Computed values

[r²SCAN] Ga₄Si₃P₃N₁₃ [P4̄3n, no. 218]: net magnetic moment μ = 0.0 μB/atom
[r2SCANh] ZnTiN₂ (zinc titanium nitride) [Cm, no. 8]: net magnetic moment μ = 0.0 μB/atom